Ca8Ge15O40Pt in Cm, No. 8 by r2SCANh -> magnetic moment per atom 0.0 μ_B/atom
GaIrSr2 in Amm2, No. 38 by r2SCAN -> magnetic moment per atom 0.0 μ_B/atom
Sr12Pd12Ag12Zn8Ga in Pm-3m by r2SCAN -> magnetic moment per atom 0.0 μ_B/atom
H2NaS3 in P1, No. 1 by r2SCAN+rVV10 -> magnetic moment per atom 0.0 μ_B/atom
Ba5OZn3 in P4/nmm, No. 129 by r2SCAN+rVV10 -> magnetic moment per atom 0.0 μ_B/atom
Pb3O2(OH)2·H2O in P42/nmc by vdW-DF-cx -> magnetic moment per atom 0.0 μ_B/atom
Ba3O32P8PtV4 in P1, No. 1 by r2SCAN+U (remark: the magnetic order is undecided) -> magnetic moment per atom 0.1 μ_B/atom
Cu7Sb2Te2 in P4mm, No. 99 by r2SCAN -> magnetic moment per atom 0.0 μ_B/atom
IrPt3Si2 in P-62m, No. 189 by r2SCAN -> magnetic moment per atom 0.0 μ_B/atom
AgK2SbTe3 in P2_13, No. 198 by r2SCAN+rVV10 -> magnetic moment per atom 0.0 μ_B/atom
Ac2BaLa3Sb2Te4 in P4/mmm, No. 123 by r2SCAN+rVV10 -> magnetic moment per atom 0.0 μ_B/atom
MnAuS2 in P63/mmc by r2SCAN -> magnetic moment per atom 1.0 μ_B/atom
Sr5(AsO4)3Cl in P63/m by r2SCAN -> magnetic moment per atom 0.0 μ_B/atom
N21Y17Zr2 in P4/mmm, No. 123 by r2SCAN -> magnetic moment per atom 0.0 μ_B/atom
cotunnite HfO2 by r2SCAN -> magnetic moment per atom 0.0 μ_B/atom
AgHf4Hg in P4/mmm, No. 123 by r2SCAN+rVV10 -> magnetic moment per atom 0.0 μ_B/atom
MgNd2NiO6 in P2_1/c, No. 14 by r2SCAN+U (remark: 4f moments left out) -> magnetic moment per atom 0.0 μ_B/atom
Br2La in P-3m1, No. 164 by r2SCAN+rVV10 (remark: the magnetic order is undecided) -> magnetic moment per atom 0.0 μ_B/atom
Al6Be4O12S in I-43m, No. 217 by r2SCAN -> magnetic moment per atom 0.0 μ_B/atom
BO5SiY in P3_121, No. 152 by r2SCAN -> magnetic moment per atom 0.0 μ_B/atom
BaZn3Se4 in P3121 by r2SCAN+rVV10 -> magnetic moment per atom 0.0 μ_B/atom
BaLi4Zn in Pmmm, No. 47 by r2SCAN -> magnetic moment per atom 0.0 μ_B/atom
half-Heusler CoSnTi by r2SCAN -> magnetic moment per atom 0.0 μ_B/atom [lab value: saturation moment per atom = 0.119 μB (C1_b half-Heusler)]
Mg32O40PtV7 in P2/m, No. 10 by r2SCAN+U (remark: the magnetic order is undecided) -> magnetic moment per atom 0.0 μ_B/atom
B18Nb4Pt6Ti5 in P-3m1, No. 164 by r2SCAN -> magnetic moment per atom 0.0 μ_B/atom
1T-IrTe2 by rev-vdW-DF2 -> magnetic moment per atom 0.0 μ_B/atom
BaMn4O8 in I4/m, No. 87 by r2SCAN -> magnetic moment per atom 0.0 μ_B/atom
CHf3O4 in Pnma, No. 62 by r2SCAN -> magnetic moment per atom 0.0 μ_B/atom
Mo2SeTe3 in Cmce, No. 64 by r2SCAN+rVV10 -> magnetic moment per atom 0.0 μ_B/atom
FePbPd3 in I4/mmm, No. 139 by r2SCAN (remark: the magnetic order is undecided) -> magnetic moment per atom 0.0 μ_B/atom
Li4O12Ti5 in Imma, No. 74 by HSE06 -> magnetic moment per atom 0.0 μ_B/atom
B18HgMg11O39 in P3m1, No. 156 by r2SCAN -> magnetic moment per atom 0.0 μ_B/atom